[r2SCAN] Li2HfPd2 in I4/mmm: interband imaginary permittivity ε″ at 0.5 eV = 28, interband imaginary permittivity ε″ at 0.75 eV = 29, interband imaginary permittivity ε″ at 1 eV = 31, interband imaginary permittivity ε″ at 1.25 eV = 22, interband imaginary permittivity ε″ at 1.5 eV = 14, interband imaginary permittivity ε″ at 2 eV = 11
[r2SCAN] SrCaNi4Ge2 in P-6m2: absorption cross section per unit volume of a small sphere in water from 400 to 700 nm = 28 μm²/μm³, absorption cross section per unit volume of a small sphere in water from 700 to 1350 nm = 6.6 μm²/μm³
[r2SCAN+U] VWO4 in Pna21: Vzz(V) = -6.04 ×10²¹ V/m², asymmetry parameter of the electric field gradient at V = 0.48, absolute value of the nuclear quadrupole coupling constant of vanadium = 7.59 MHz, position of the highest-frequency peak in the vanadium NQR spectrum = 1.59 MHz, Vzz(W) = -10.6 ×10²¹ V/m², asymmetry parameter of the electric field gradient at W = 0.87
[r2SCAN] Ni3Cu4Zn in C2/m: elastic tensor component C44 = 76.7 GPa, elastic tensor component C55 = 51.6 GPa, elastic tensor component C66 = 69.4 GPa, elastic tensor component C15 = 5.6 GPa, elastic tensor component C25 = -33.3 GPa, elastic tensor component C35 = 27.0 GPa
[r2SCAN+U] Ba4CaCu2Cr4F28 in C2: onset of opposite-spin states below the top of the valence band = 1.18 eV, opposite-spin CBM relative to the overall CBM = 1.51 eV
[r2SCAN+rVV10] C13H14Cl2N2Pb in P21/m: shear modulus μ = 4.0 GPa, Young's modulus E = 10.9 GPa, Poisson's ratio = 0.38, D_calc = 2.30 g/cm^3, bulk modulus (K) = 14.7 GPa, AU = 11
[r2SCAN] SrInAlGe2 in P3m1: R(450 nm) = 55 %, R(550 nm) = 48 %, R(633 nm) = 48 %, R(650 nm) = 48 %
[r2SCAN+rVV10] CaSn5Te6 in C2/m: shear modulus μ = 28.4 GPa, Young's modulus E = 70.6 GPa, Poisson's ratio = 0.24, D_calc = 6.06 g/cm^3, bulk modulus (K) = 45.8 GPa, AU = 2.5
[HSE06] Ag3PO4 in Pmn21: calculated minimum direct band gap = 1.88 eV, calculated band gap including spin-orbit coupling = 1.85 eV
[r2SCAN] K3NaOs2O8 in P-3m1: m*_DOS (electrons) = 12 m0, electron effective density of states (Nc) at 300 K = 1e+21 cm^-3, energy difference from the first conduction band to the next with the same spin = 0.00 eV, effective hole mass = 13 m0, density of states effective mass of holes = 12 m0, valence band effective density of states Nv at 300 K = 1e+21 cm^-3
[r2SCAN] ScFeRhIr in F-43m: magnetic moment at the Fe site = 3.54 μ_B, magnetic moment at the Rh site = 0.70 μ_B, magnetic moment at the Ir site = 0.62 μ_B
[r2SCAN+rVV10] EuUBr6 in C2/c: Vzz(Eu) = 4.66 ×10²¹ V/m², asymmetry parameter of the electric field gradient at Eu = 0.21, absolute value of the nuclear quadrupole coupling constant of europium = 102 MHz, position of the highest-frequency peak in the europium NQR spectrum = 30.3 MHz